- La3Pd2NiSn3(10-10) surface (space group P-62m, #189), 19.7 Å film: PBEsol near-Fermi-level density of states (DOS, window half-width ≈ 0.2 eV) 0.439 states/eV per atom
- CaScPt2Al(100) surface (space group I-4m2, #119), 8.3 Å film: r²SCAN+SOC near-Fermi-level density of states (DOS, window half-width ≈ 0.2 eV) 0.561 states/eV per atom
- CuTeSe (space group P213), (001) surface, 9.4 Å film: LDA near-Fermi-level density of states (DOS, window half-width ≈ 0.2 eV) 0.650 states/eV per atom
- LaRhAgGa2 (space group P4/nmm): r2SCAN near-Fermi-level density of states (DOS, window half-width ≈ 0.2 eV) 0.499 states/eV per atom
- TiTa2Ru5Al2(101) surface (space group P4/mmm, #123), 12.1 Å film: HISS near-Fermi-level density of states (DOS, window half-width ≈ 0.2 eV) 0.296 states/eV per atom
- AuAl(010) surface (space group Pnma, #62), 3.5 Å film: LDA+SOC (remark: doubtful) near-Fermi-level density of states (DOS, window half-width ≈ 0.2 eV) 0.405 states/eV per atom
- Pd8Te, (110)-cut slab, about 12 Å thick, with Pt for the outermost Pd: r2SCAN near-Fermi-level density of states (DOS, window half-width ≈ 0.2 eV) 1.037 states/eV per atom
- TbZn3 (space group Pnma), (001) surface, 4.9 Å film: EV93 near-Fermi-level density of states (DOS, window half-width ≈ 0.2 eV) 1.523 states/eV per atom, spin polarization P close to the Fermi level -41.20 %, largest atomic spin magnetic moment 5.636 μB
- PdCuSn2 (space group P-3m1), (11-20) surface, 8.2 Å film: PBEsol near-Fermi-level density of states (DOS, window half-width ≈ 0.2 eV) 0.492 states/eV per atom
- SrRuAlO6 (space group P312, #149): r2SCAN near-Fermi-level density of states (DOS, window half-width ≈ 0.2 eV) 0.165 states/eV per atom, spin polarization P close to the Fermi level 98.78 %, G_H 39.97 GPa, polycrystalline Young's modulus (Hill) 106.0 GPa, c11 214.6 GPa, c12 114.0 GPa
- Sc2Zr2Ag(110) surface (space group I4/mmm, #139), 9.0 Å film: PBEsol near-Fermi-level density of states (DOS, window half-width ≈ 0.2 eV) 1.425 states/eV per atom
- IrCo2Ni2Al5(110) surface (space group P4mm, #99), 8.2 Å film: HSE06 near-Fermi-level density of states (DOS, window half-width ≈ 0.2 eV) 0.264 states/eV per atom, spin polarization P close to the Fermi level 6.72 %, largest atomic spin magnetic moment 1.637 μB
- V3Te2 (space group I4/mmm, #139), 2D form, 1 layer: MS-PBEl near-Fermi-level density of states (DOS, window half-width ≈ 0.2 eV) 0.690 states/eV per atom
- SrIr2Si2(100) surface (space group I4/mmm, #139), 4.1 Å film: TASK near-Fermi-level density of states (DOS, window half-width ≈ 0.2 eV) 0.500 states/eV per atom
- IrCoAl2, (110)-cut slab, about 10 Å thick: r2SCAN near-Fermi-level density of states (DOS, window half-width ≈ 0.2 eV) 0.360 states/eV per atom, spin polarization P close to the Fermi level -26.33 %, largest atomic spin magnetic moment 1.172 μB
- TiCu2Al4(11-20) surface (space group R3m, #160), 7.0 Å film: r2SCAN near-Fermi-level density of states (DOS, window half-width ≈ 0.2 eV) 0.512 states/eV per atom